Calculated properties

When L12 Pt3Ti (Pm-3m, #221) (+1% uniaxial strain along [111]) is calculated with r²SCAN, the DOS near EF (about ±0.2 eV) is 0.359 states/eV per atom, the mean Fermi velocity ⟨vF⟩ is 2.772 10⁵ m/s, the strain-induced change in total energy is 1.706 meV/atom and the uniaxial tensile stress (negative in compression) is 3.606 GPa.